[rev-vdW-DF2//r2SCAN+rVV10] clean Cu(111), reaction [C4H9O3P]H* + MoCl5 → [C4H9O3P]MoCl4* + HCl at a full inhibitor layer of butylphosphonic acid (bound by BuPO3H2 → PC4H10O3* + ½ H2; 5.4 per nm²), 1.48 nm² surface unit cell (remark: not checked against measurements; from a constrained structure, not a true saddle; the adsorbed precursor is ionized, so this holds only at about one per cell): ΔE‡ (from the adsorbed state) = 3.82 eV
[PBEsol ΔSCF on r2SCAN+rVV10 geometries] clean Ir(111), C atom (in C2H6B; bonded to 3 H and B, and to Ir of the surface) of reacted BMe3 (split into C2H6B (on Ir) and CH3 (on Ir)), surface coverage 0.98 nm⁻² (remark: its lab check passed, but had no case like this; other products may be lower): binding energy of the C 1s photoemission line (zero at the Fermi level, calibrated using one measured line) = 283.55 eV
[LAK on r2SCAN geometries] amorphous Ga-Zn oxide (Ga:Zn = 1:2), H atom (neighbours Zn at 1.61 Å (which has 3 O), Zn at 1.68 Å (3 O); nearest O at 2.61 and 2.89 Å) at an O vacancy holding one H (charge 0; as H on metal; the missing O was bonded to 1 Ga and 3 Zn; nearest metals Ga at 2.0 Å, Zn at 2.0 Å, Zn at 2.3 Å, Zn at 2.6 Å and Ga at 3.5 Å) (remark: not checked against measurements; a learned potential made the glass; this form is never the stable one in HSE06): isotropic part of the ¹H hyperfine tensor = 26 MHz, principal value of A(¹H) with the smallest magnitude = 20.2 MHz, second-strongest principal hyperfine coupling to the hydrogen-1 nucleus = 21.2 MHz, principal hyperfine parameter Aii of ¹H (largest in magnitude) = 36.7 MHz
[PBEsol] layered hexagonal AlN (layers constrained to be planar) with 25% of the cations replaced by In atoms that fill adjacent basal planes one after another, Al36In12N48 cell at its equilibrium lattice parameters (remark: not checked against measurements): a-axis length = 3.444 Å, c = 4.393 Å
[transition-state theory on optB88-vdW//r2SCAN+rVV10] amorphous MoO3 with 4.1 OH per nm² (a model of molybdenum's native oxide), reaction Hf(NMe2)4 → Hf(NMe2)3* + NMe2* (Hf(NMe2)4 = tetrakis(dimethylamido)hafnium) at a full inhibitor layer of butanethiol (bound by BuSH + OH* → C4H9S* + H2O; 4.1 per nm²), less one molecule per cell,, 1.46 nm² cell, gas at 10 Pa (remark: not checked against measurements; from a constrained structure, not a true saddle; one patch of a glass that a learned potential made; with estimated vibrations): log10 k_fwd (k_fwd in s⁻¹, adsorbed reactant) at 250 °C = 4.6
[LAK on r2SCAN geometries] low-density amorphous InGaZnO4 (5.24 g/cm³), In atom (neighbours O at 2.12, 2.18, 2.19, 2.28 and 2.50 Å; H at 1.83 Å; nearest metal Ga at 2.92 Å; 1.83 Å from the defect) at interstitial H (charge -1; as H on metal; nearest metals In at 1.8 Å, Zn at 2.0 Å, Zn at 2.4 Å, Zn at 2.5 Å and In at 3.2 Å) (remark: such values missed their lab check, which had only other elements; a learned potential made the glass; usually not the lowest form at this charge): ¹¹⁵In nuclear quadrupole coupling constant (C_Q) = -254 MHz, EFG asymmetry parameter η = 0.41
[HSE06] ZrCuSi [Pnma], r2SCAN structure, axes b < a < c: ballistic conductance per unit area across the (001) plane = 0.315 ×10¹⁵ S/m², ballistic conductance per unit area across the (100) plane = 0.456 ×10¹⁵ S/m², ballistic conductance per unit area across the (010) plane = 0.342 ×10¹⁵ S/m², ballistic conductance per unit area across the (110) plane = 0.363 ×10¹⁵ S/m², ballistic conductance per unit area across the (101) plane = 0.419 ×10¹⁵ S/m², ballistic conductance per unit area across the (011) plane = 0.341 ×10¹⁵ S/m²
[transition-state theory on RPBE//r2SCAN+rVV10] clean (001) surface of germanium with 2×1 periodicity, reaction C2H2(g) → C2H2* (addition to dangling bonds; one C atom bonds to each site) at neighbouring atoms of two dimers in one row (bare Ge and bare Ge), surface cell area 2.56 nm² (remark: r2SCAN+rVV10 missed its lab check on barriers): common logarithm of the barrier-crossing frequency per free site, in s⁻¹, from the gas at 1 Torr and 300 °C = -5.2, common logarithm of the barrier-crossing frequency per free site, in s⁻¹, from the gas at 1 Torr and 400 °C = -4.1, common logarithm of the barrier-crossing frequency per free site, in s⁻¹, from the gas at 1 Torr and 500 °C = -3.3
[r2SCAN] NiSi [Pnma, orthorhombic], Au on the Si site (Au_{Si}), Δμi ≤ 0 and vacancy E_f ≥ 0 as the only bounds on the rich limits, no limits from other compounds (remark: not checked against measurements): E_sol(Au), Ni-rich, μ_Au = E_bulk(Au) = 0.66 eV, E_sol(Au), Si-rich, μ_Au = E_bulk(Au) = 1.60 eV
[HSE06] cubic GaAs, vacancy–vacancy complex (V_{As}–V_{Ga}), charge +1, spin 1/2, about Cs symmetry, nucleus: As with 4 Ga at 2.45 to 2.47 Å, 4.06 Å from the atom with the most spin (remark: sensitive to the k-mesh; the isotropic part lacks core polarization; in a test radical the isotropic part was over 25% off the all-electron value): principal HFCC A(⁷⁵As), smallest in magnitude = -1.26 MHz, intermediate-magnitude principal value of the ⁷⁵As hyperfine tensor = -1.76 MHz, largest-magnitude principal value of the ⁷⁵As hyperfine tensor = 48.8 MHz
[ωB97M-V//ωB97X-D3(BJ)] gaseous Al(NEtMe2), name: (ethyldimethylamine)aluminium: spin degeneracy of the electronic ground state = 2
[r2SCAN+rVV10] a 6-atom Ir cluster on Ag(111), lowest form found, unreacted with the surface (remark: this method missed its lab check; rests on an intact structure that is metastable against reacting with the surface): binding energy of one atom to the rest of the adsorbed cluster, relative to an isolated adatom (positive if bound) = 3.02 eV
[rev-vdW-DF2] SiIOH(ads) → OH(ads) + SiI(ads) on hexagonal MoSi2(10-11) (Si termination) (remark: this method missed its lab check): forward activation barrier from the adsorbed reactant = 0.21 eV
[PBEsol ΔSCF on r2SCAN+rVV10 geometries] α-cristobalite SiO2(101) with 4.9 Q³ silanols/nm², Si atom (in a molecule with no bond to the surface; bonded to 3 O and C) of intact adsorbed (3-aminopropyl)triethoxysilane, surface coverage 0.61 nm⁻² (remark: not checked against measurements): core-level Si 2p3/2 binding-energy shift (relative to Si bonded to 3 O and C in gaseous APTES) = 0.34 eV
[ωB97M-V/SMD//B3LYP-D4 with no outer waters] aqueous [MoOF5(OH)]³⁻, pentagonal bipyramidal, doublet: IAO net charge q(Mo) = 1.93 e, average F ligand charge (IAO) = -0.70 e, IAO partial charge on the oxo oxygen = -0.91 e, IAO partial charge of the OH ligand = -0.54 e, IAO partial charge of the most positively charged hydrogen atom = 0.370 e, spin population on Mo = 0.81
[(RPA+rSE)@PBEsol//r2SCAN+rVV10] Si0.5Ge0.5(100)(2×1) with one H on each dimer atom and 4.9 HCl per nm² adsorbed onto it, reaction HCl(g) → HCl(surface, split or whole), surface unit cell of 1.23 nm² (remark: r2SCAN+rVV10 missed its lab check on metals; a rebuilt layer, which a real surface needn't reach; one random arrangement of the alloy): mean reaction energy between zero coverage and this coverage = -0.86 eV